First-principles data

Crystal, Functional, Result
"cubic ThN (111)/orthorhombic NiSi (111) interface, coincidence cell 4", r2SCAN+rVV10, work of separation 3.79 J m⁻²; shortest film–substrate distance 2.60 Å; contact potential difference Φ(ThN) − Φ(NiSi) -0.821 eV
cubic BaZrO3 (100)/tetragonal Zn3P2 (001) heterostructure, r2SCAN+rVV10 with HSE06 band edges, valence band offset of BaZrO3 with respect to Zn3P2 -3.39 eV; conduction band offset of BaZrO3 with respect to Zn3P2 0.116 eV